Simulation summary

MoGe [No. 129]
functional: DFT-LDA
remark: doubtful: the smearing may have much effect on the result; without LO-TO splitting
highest Γ-point phonon frequency: 253 1/cm

Mg2ZrSO3 [Cm]
functional: DFT (r2SCAN)
remark: doubtful
hole eff. mass (directional harmonic avg.): 0.779 mₑ

AuGaS₂ [No. 166]
functional: DFT (PBEsol)
hole eff. mass (directional harmonic avg.): 0.532 mₑ
G_H: 23.33 GPa
Young's modulus E in the Hill approximation: 63.82 GPa
C11: 99.88 GPa
C12: 39.79 GPa

magnesium aluminium oxide spinel [No. 227]
functional: HISS
calculated smallest direct gap: 8.378 eV

MoNiCu [No. 187]
functional: DFT-LDA
volume per atom: 11.9 Å³ per atom

antifluorite dilithium telluride [No. 225], (001) biaxial strain, ε_∥ = -1.5%, ε_⊥ = 0
functional: r2SCAN+D3(BJ)
total (electronic + ionic) dielectric constant: 7.4

BaLa₂Hg₃ [No. 123]
functional: DFT-LDA
calculated energy gap: 0.00 eV

GaAl₃P₃Sb [No. 25]
functional: evGW0@r2SCAN
calculated smallest direct gap: 1.736 eV

Pt₃Ga [No. 166]
functional: hybrid DFT (HSE06)
density of states within about 0.4 eV of the Fermi energy: 0.472 states/eV per atom
highest phonon frequency at q = 0 for the cell used in the calculation: 207.4 1/cm

Hf₄S₅Te₃ [No. 156]
functional: rVV10
volume per atom: 26.0 Å³ per atom

Sr₂IrPtGe₆ [No. 38]
functional: PET-MAD-S 1.6 (machine-learned potential)
volume per atom: 20.4 Å³ per atom

Nb9Fe2Ru [C2/m], -1% biaxial strain in the (001) plane
functional: DFT (PBEsol)
density of states within about 0.4 eV of the Fermi energy: 0.797 states/eV per atom
E_strain: 3.112 meV/atom
average in-plane normal stress (+ tensile, − compressive): -3.171 GPa

calcium difluoride [No. 225], -2.25% uniaxial strain parallel to [111]
functional: evGW0@r2SCAN
calculated smallest direct gap: 11.61 eV
experiment: unstrained CaF2 (fluorite, Fm-3m): smallest direct gap 11.7 eV (single crystal, Γ15-Γ1 interband transition, above exciton peak, reflection spectra)

KNaTl2I4 [P2/m], -1.5% uniaxial strain along [100]
functional: revM11
calculated energy gap: 7.70 eV

HfZr4 [I4/m]
functional: DFT-LDA
E_form: 0.03 eV/atom

NbPtZn [No. 63]
functional: DFT (PBEsol)
volumetric mass density: 12.38 g/cm^3
mean NN distance: 2.619 Å
unit cell dimension a: 4.230 Å
lattice constant b: 8.470 Å
lattice parameter c: 5.293 Å
mean distance d_avg of the 9 nearest atoms from the Pt site: 2.688 Å